Calculated properties

HSEsol run on Na₇K₂Sb₃ [I4/mmm] finished: magnetic moment = 0.0 μB per atom
DFT-PBEsol run on Pb₈Au₂Pd₆CoZr₈ [P4̄2m] finished: mean atomic volume = 21 Å^3/atom